| crystal | symmetry | method | remark | net spin moment [μB per atom] |
|---|---|---|---|---|
| KAg(NO₃)F | Imm2 | r²SCAN | - | 0.00 |
| La4O5 | P-3m1 | r²SCAN | the magnetic order is undecided | 0.00 |